tetragonal Ta2Rh in I4/mcm was studied in revTPSS, where its density of states within about 0.2 eV of the Fermi energy equals 0.716 states/eV per atom.